Calculated properties

formula & symmetry & system & method & energy relative to the unstrained cell [meV/atom] & mean in-plane stress, positive in tension [GPa] \\
\hline
HfZr2TiSi4 & Pm & +3% biaxial strain in the (001) plane & PET-OMat-S (machine-learned potential) & 23.32 & 7.167 \\